First-principles data

PBEsol on HSE06 geometries predicts that the complex formed by aluminum-site silicon and aluminum-site zirconium (Si_Al–Zr_Al) in corundum (alumina) (q = +1, S = 1/2, approximately C1 symmetry) (remark: this charge is never the stable one) has a combined contribution of all aluminum atoms to the net spin magnetisation of 0.06 electrons, a combined contribution of all oxygen atoms to the net spin magnetisation of 0.29 electrons, a combined contribution of all silicon atoms to the net spin magnetisation of 0.01 electrons and a combined contribution of all zirconium atoms to the net spin magnetisation of 0.64 electrons.
DD-PBE0 on HSE06 geometries gives the complex formed by germanium-site aluminum and oxygen-site fluorine (Al_Ge–F_O) in alpha-quartz germanium dioxide (space group P3121) (q = +1, S = 1/2, approximately C1 symmetry) (remark: HSE06, which gave the structure, may spread the hole too far) a combined contribution of all aluminum atoms to the net spin magnetisation of -0.01 electrons, a combined contribution of all fluorine atoms to the net spin magnetisation of 0.00 electrons, a combined contribution of all germanium atoms to the net spin magnetisation of -0.01 electrons and a combined contribution of all oxygen atoms to the net spin magnetisation of 1.02 electrons.
PBEsol on HSE06 geometries gives aluminum-site technetium (Tc_Al) in aluminum nitride (charge q = -2, electron spin 2, symmetry ≈ Cs) a combined contribution of all aluminum atoms to the net spin magnetisation of 0.47 electrons, a combined contribution of all nitrogen atoms to the net spin magnetisation of 0.84 electrons and a combined contribution of all technetium atoms to the net spin magnetisation of 2.69 electrons.
r2SCAN on HSE06 geometries predicts that the complex formed by zirconium-site aluminum and hafnium-site tungsten (Al_Zr–W_Hf) in ordered Hf0.5Zr0.5O2 (space group Pc) (polar orthorhombic, Hf–Zr ordered on alternate (001) planes, defect charge -3, spin 1, roughly C1-symmetric) has a combined contribution of all aluminum atoms to the net spin magnetisation of 0.01 electrons, a combined contribution of all hafnium atoms to the net spin magnetisation of 0.05 electrons, a combined contribution of all oxygen atoms to the net spin magnetisation of 0.43 electrons, a combined contribution of all tungsten atoms to the net spin magnetisation of 1.52 electrons and a combined contribution of all zirconium atoms to the net spin magnetisation of -0.02 electrons.
DD-PBE0 on HSE06 geometries predicts that the complex formed by boron-site aluminum and a nitrogen-on-boron antisite defect (Al_B–N_B) in hexagonal boron nitride (charge state -1, total spin S = 1/2, near-C1 symmetry, experimental lattice constants) (remark: this charge is never the stable one; a lower, rearranged state exists) has a combined contribution of all aluminum atoms to the net spin magnetisation of 0.25 electrons, a combined contribution of all boron atoms to the net spin magnetisation of 0.47 electrons and a combined contribution of all nitrogen atoms to the net spin magnetisation of 0.28 electrons.
DD-PBE0 on HSE06 geometries predicts that Al on Zr's site next to Sc on Zr's site in monoclinic ZrO2 (space group P21/c) (charge -1, spin 1/2, about C1 symmetry) (remark: this charge is never the stable one) has a combined contribution of all aluminum atoms to the net spin magnetisation of -0.01 electrons, a combined contribution of all oxygen atoms to the net spin magnetisation of 1.03 electrons, a combined contribution of all scandium atoms to the net spin magnetisation of -0.01 electrons and a combined contribution of all zirconium atoms to the net spin magnetisation of -0.01 electrons.
DD-PBE0 on HSE06 geometries predicts that the complex formed by gallium-site aluminum and gallium-site calcium (Al_Ga–Ca_Ga) in monoclinic gallium oxide (charge +1, spin 1, on the Ga site with 6 O at a mean 2.00 Å and the Ga site with 6 O at a mean 2.00 Å, about C1 symmetry) has a combined contribution of all aluminum atoms to the net spin magnetisation of -0.01 electrons, a combined contribution of all calcium atoms to the net spin magnetisation of 0.00 electrons, a combined contribution of all gallium atoms to the net spin magnetisation of -0.02 electrons and a combined contribution of all oxygen atoms to the net spin magnetisation of 2.04 electrons.
PBEsol on HSE06 geometries predicts that Al on Si's site next to Au on Si's site in diamond cubic Si (space group Fd-3m) (charge 0, spin 1, about C3v symmetry) (remark: the ground state is unsure) has a combined contribution of all aluminum atoms to the net spin magnetisation of 0.04 electrons, a combined contribution of all gold atoms to the net spin magnetisation of 0.25 electrons and a combined contribution of all silicon atoms to the net spin magnetisation of 1.71 electrons.
PBEsol on HSE06 geometries gives the complex formed by hafnium-site aluminum and hafnium-site silicon (Al_Hf–Si_Hf) in o-hafnium oxide (space group Pca21) (q = 0, S = 1/2, approximately C1 symmetry) (remark: a lower, rearranged state exists; the electron may be partly the host's own) a combined contribution of all aluminum atoms to the net spin magnetisation of -0.01 electrons, a combined contribution of all hafnium atoms to the net spin magnetisation of -0.01 electrons, a combined contribution of all oxygen atoms to the net spin magnetisation of 1.02 electrons and a combined contribution of all silicon atoms to the net spin magnetisation of 0.00 electrons.
PBEsol on HSE06 geometries gives the complex formed by indium-site aluminum and oxygen-site nitrogen (Al_In–N_O) in bixbyite indium oxide (space group Ia-3) (q = +2, S = 1/2, 6-fold coordinated In site with a mean O–In distance of 2.19 Å, approximate C1 symmetry) a combined contribution of all aluminum atoms to the net spin magnetisation of 0.00 electrons, a combined contribution of all indium atoms to the net spin magnetisation of 0.03 electrons, a combined contribution of all nitrogen atoms to the net spin magnetisation of 0.64 electrons and a combined contribution of all oxygen atoms to the net spin magnetisation of 0.32 electrons.